Computed values

PBEsol gives HfWO5 (Pmc21) a crystallographic density Dx of 6.131 g/cm³, a mean nearest-neighbour distance of 1.843 angstrom, an a-axis lattice constant of 3.525 angstrom, a cell length b of 11.31 angstrom, a c lattice constant of 6.008 angstrom and a mean bond length between the Hf site and its 4 nearest neighbours of 1.959 angstrom.

TPSS gives a sheet of Sn2GeSe6 a calculated E_gap of 0.56 eV.

PET-MAD-S 1.6 (machine-learned potential) predicts that ordered Hf0.75Zr0.25N (Cmmm) has a K0 of 223 GPa.

GLLB-SC gives zincblende GaAs (F-43m) (3 GPa) a calculated direct gap Eg,dir of 1.394 eV. As measured, GaAs (cubic, F-43m) at ambient pressure has a band gap of 1.35 eV.

PET-MAD-S 1.6 (machine-learned potential) predicts that Au1 Li1 (R-3m) has a formation energy of -0.42 eV atom⁻¹.

PET-OMat-S+D3(BJ) (machine-learned potential) gives F6 Li1 Mg2 Na1 (Amm2) an atomic volume of 10.6 Å³/atom.

MACE-MPA-0 (machine-learned potential) predicts that cubic perovskite BaMoO3 (Pm-3m) (-1% (110) biaxial strain) has an atomic volume of 14.2 Å³/atom.

PBE predicts that ordered In0.75Al0.25P (Amm2) has an electron band mass of 0.08 m₀.

PBEsol predicts that Co2 Fe3 Mn1 (P-3m1) (+1.5% (0001) biaxial strain, out-of-plane dimension fixed) has a mean nearest-neighbour distance of 2.418 angstrom, a smallest first-neighbour distance of cobalt of 2.416 angstrom and a maximum first-shell bond length around cobalt of 2.454 angstrom.

LDA gives Al3 N2 P1 (P3m1) an atomic volume of 12.9 Å³/atom.

PBE gives Ga1 In2 O6 Sc1 (R3) (under uniaxial strain of -2% in the [1-100] direction) (remark: doubtful) a hole effective mass mh* harmonically averaged over directions of 1.835 m₀.

PBE+D3(BJ) predicts that ordered Sr0.25Ca0.75Si2 (C222) (under uniaxial strain of -3.6% in the [010] direction) has a density of electronic states g(E) within roughly 0.4 eV on either side of the Fermi level of 0.302 states/eV per atom.